[optB88-vdW on rev-vdW-DF2 geometries] clean palladium (111) surface, ordered monolayer of the carboxylic acid C9H18O2 (R-COOH → RCOO* + ½ H2, R = octyl), 4.36 molecules/nm², 2 per cell (remark: not checked against measurements; r2SCAN+rVV10's magnetism here may be an artefact): reaction energy per molecule (from the uncoated surface and the gas, negative if favourable) = -1.25 eV